Calculated properties

cubic Fe15Si (Pm-3m, cubic), Vac_Fe⁰ center (site 2 of 4), 32 atoms per supercell
functional: DFT (PBEsol)
D(E) averaged from about 0.4 eV below to about 0.4 eV above EF: 1.003 states/eV per atom
spin polarisation in the vicinity of the Fermi level: 14.32 %
total spin magnetic moment of the cell: 60.26 Bohr magnetons
largest on-site spin moment: 2.330 Bohr magnetons

tetragonal Ag2Li2S4Ti (I-42m, tetragonal)
functional: HSE06 hybrid DFT
lattice constant a: 5.955 Å
unit-cell parameter c: 10.85 Å

trigonal Al2AsSb (P3m1, trigonal), (11-20) surface plane, t_film = 8.3 Å
functional: HSE06 hybrid DFT
surface energy per unit area: 0.6 J/m^2

Nb4SnC2S (P-6m2), neutral C-on-S antisite, 32-atom cell, from the pure elements
functional: BEEF-vdW
remark: doubtful: it includes the strain energy of another functional's geometry
energy of formation: 1.7 eV

Zr3Nb2CN4 (Cm), Ti substituting for Nb (next to 3 C and 3 N), 1 in 6
functional: r2SCAN+SOC
ΔE_sub: -1.0 eV

Co2Ni2Cu3 (R3m)
functional: r2SCAN meta-GGA
D(E) averaged from about 0.4 eV below to about 0.4 eV above EF: 0.737 states/eV per atom
spin polarisation in the vicinity of the Fermi level: -60.41 %
largest on-site spin moment: 1.875 Bohr magnetons

orthorhombic Ir2O8RuW (Cmm2, orthorhombic)
functional: rSCAN
D(E) averaged from about 0.4 eV below to about 0.4 eV above EF: 0.450 states/eV per atom

hexagonal Ba3O9Ru2Zr (P6_3/mmc, hexagonal), Ag_Ru center, 1/4 substitution
functional: DFT-LDA
remark: doubtful: it includes the strain energy of another functional's geometry
ΔE_sub: 3.9 eV